{"formula": "diamond-cubic Ge", "sg": "Fd-3m", "case": "interstitial F next to interstitial O, at the measured lattice, charge +1, Cs symmetry, atom: the defect's O, with 2 Ge as neighbours", "xc": "r²SCAN", "bond angle θ(Ge-O-Ge) [degrees]": 115}